AM05 predicts that CrGe4 in Im-3m, cubic has a magnetic moment per atom of 0.3 μB/atom.